Pd2LiBi (P4/mmm), (110) surface, 7.2 Å film by DFT-PBEsol -> mean distance to the closest neighbouring atom 2.711 Å, distance between the top and bottom atomic planes of the slab 5.176 Å, closest atom–atom distance 2.600 Å
trigonal ordered Ga0.5Al0.5P (11-20) surface (P3m1, no. 156), 9.6 Å slab by optB88-vdW -> VBM depth below vacuum 5.66 eV
monoclinic ordered In0.5Ga0.5Se (Pm, no. 6), isolated sheet, 1-layer by SevenNet-l3i5+D3(BJ) (machine-learned potential) -> heat of formation -0.45 eV atom⁻¹
L12 HfIr3, neutral missing Hf atom, 32-atom host supercell by DFT-r2SCAN -> average DOS within approximately ±0.4 eV of the Fermi level 0.831 states/eV per atom
monoclinic In2Ga2P2SbAs (Pm, no. 6) by DFT-r2SCAN -> conduction-band effective mass 0.06 m_e
Hf2ZrC3 (P-3m1), (10-10) surface, 11.3 Å film by DFT-PBEsol -> WF 3.87 eV
HfWN2 (P-6m2), (11-20) surface, 7.3 Å film by vdW-DF-cx (remark: doubtful: it includes the strain energy of another functional's geometry) -> surface energy per unit area 2.99 J m⁻²
L12 ScIn3 (1 1 1) surface, 12.9 Å slab by revPBE -> average DOS within approximately ±0.2 eV of the Fermi level 0.545 states/eV per atom